[r2SCAN] Cs2MgH4 in I4/mmm, +2.4% biaxial strain in the (100) plane: lowest zone-center optical phonon frequency (negative if imaginary) = 59.06 cm-1, mean high-frequency relative permittivity = 3.306, polarization-averaged long-wavelength refractive index = 1.818
[MACE-MPA-0 (machine-learned potential)] Zr8FeNi3 in P422: volume = 18.7 Å^3/atom